First-principles data

Calculations on the (010) surface of Hg2Zn2S3Se (space group Cm) (10.0 Å film) with HSE yield an ionisation energy of 6.33 eV.
With HSE, we obtain for the (110) TaW surface (space group Fd-3m) (6.8 Å thin film) a DOS within ~0.2 eV of EF of 0.719 states/eV per atom.
With HSE, we obtain for the (100) TiRh2Si surface (space group I4/mmm) (7.8 Å thin film) a computed bandgap of 0.00 eV.
With PET-OMat-S (machine-learned potential), we obtain for La2PdN2 (space group I4/mmm) a V/N of 18.0 Å3/atom.